DFT results

## Y6HfTiO2 [P4/mmm, No. 123], superlattice with 1/1 periodicity
GGA-PBEsol results
density of states within about 0.4 eV of the Fermi level: 1.161 states/eV per atom

## Sc2NiRuGa2 [Pmma, No. 51], superlattice with 1/1 periodicity
r²SCAN results
density: 6.848 g/cm³
mean distance to the nearest neighbour: 2.631 Å
lattice constant a: 5.190 Å
lattice constant b: 5.162 Å
lattice constant c: 7.043 Å
mean distance from Ru to its 12 nearest neighbours: 2.785 Å

## HfNi4Ag [F-43m, No. 216]
SCAN results
remark: doubtful: it includes the strain energy of another functional's geometry
energy of formation: -0.33 eV/atom

## EuFCl [P4/nmm, No. 129]
GGA-PBEsol results
volume: 18.5 Å³/atom

## HfTiCu3 [P21/m, No. 11], superlattice with 2/2 periodicity
GGA-PBEsol results
density of states within about 0.4 eV of the Fermi level: 0.511 states/eV per atom
spin polarisation near the Fermi level: 2.06 %
largest spin moment on one atom: 0.217 μB

## KTiO3 [C2/m, No. 12]
GGA-PBEsol results
mean electron mass: 1.20 m_e

## In2AsP [P4/mmm, No. 123], superlattice with 3/3 periodicity
r²SCAN results
energy of formation: -0.11 eV/atom

## ZrTiGaC [Pm, No. 6], superlattice with 2/2 periodicity
HSE results
calculated band gap: 0.00 eV

## VPdAu [Pmmn, No. 59], superlattice with 2/2 periodicity
r²SCAN results
calculated band gap: 0.00 eV

## ZrTiTe2 [P-6m2, No. 187], superlattice with 4/4 periodicity
r²SCAN results
density: 7.173 g/cm³
mean distance to the nearest neighbour: 2.857 Å
lattice constant a: 3.747 Å
lattice constant c: 30.03 Å
mean distance from Zr to its 6 nearest neighbours: 2.919 Å
mean distance from Ti to its 6 nearest neighbours: 2.810 Å

## rock salt InP
LDA+SOC results
calculated band gap: 0.00 eV
measured: InP (phase not stated): band gap 1.35 eV (p-type layer)

## U2SbAsSe2 [P-4m2], 1 + 1 superlattice
BEEF-vdW results
density of states within about 0.4 eV of the Fermi level: 1.475 states/eV per atom
spin polarisation near the Fermi level: 83.72 %
largest spin moment on one atom: 2.503 μB

## Rh4CuAl3 [Pmmm, No. 47]
PBEsol+DMFT results
largest lasting moment of a d shell in the paramagnet: 0.087 μB
largest instantaneous moment of a d shell: 1.149 μB
mass enhancement of the quasiparticles: 1.109

## CaYSeS [P4/mmm, No. 123], superlattice with 1/1 periodicity
GGA-PBEsol results
density of states within about 0.4 eV of the Fermi level: 0.296 states/eV per atom

## SrAuP [I-4m2, No. 119]
SevenNet-l3i5 (machine-learned potential) results
energy of formation: -0.85 eV/atom

## MgCdS2 [I-42d, No. 122]
r²SCAN results
volume: 23.9 Å³/atom

## LaRhBC [P4/nmm, No. 129]
r²SCAN results
volume: 14.8 Å³/atom

## NbPt3 [I4/mmm, No. 139]
BLYP results
remark: doubtful: it includes the strain energy of another functional's geometry
energy of formation: -0.58 eV/atom

## RbKCu2C4 [Pmmm, No. 47], superlattice with 2/2 periodicity
GGA-PBEsol results
remark: doubtful
hole mass (harmonic mean over directions): 1.334 m_e

## SnGeS2 [Pmc21, No. 26], superlattice with 1/1 periodicity
DFT-LDA results
calculated band gap: 0.81 eV

## SrZnPF [P4/nmm, No. 129]
r²SCAN results
onset of strong absorption (10 per μm): 3.056 eV
reflectance at 589 nm: 24.04 %
refractive index at 589 nm: 2.924
extinction coefficient at 589 nm: 0.006
refractive index at 193 nm: 0.893
extinction coefficient at 193 nm: 2.275

## BaWNiAs2 [I-4m2]
r²SCAN results
remark: doubtful: it includes the strain energy of another functional's geometry
energy of formation: -0.55 eV/atom

## Cr3Fe3N2 [P321, No. 150], superlattice with 1/1 periodicity
RPA@PBEsol results
remark: doubtful: it includes the strain energy of another functional's geometry
energy of formation: -0.06 eV/atom

## ZnCoPd6 [P-6m2], 1 + 1 superlattice
GGA-PBEsol results
energy of formation: -0.11 eV/atom